Calculated properties

Within r2SCAN, HfTi2NiPd3As4 (Pm) is found to have a volume per atom of 16.6 Å³/atom. AgZn6In (Pmm2) was studied in r2SCAN, where its single-crystal elastic constant C11 equals 65.6 GPa, its single-crystal elastic constant C12 equals 73.3 GPa, its single-crystal elastic constant C13 equals 78.5 GPa, its single-crystal elastic constant C22 equals 116 GPa, its single-crystal elastic constant C23 equals 63.9 GPa and its single-crystal elastic constant C33 equals 126 GPa.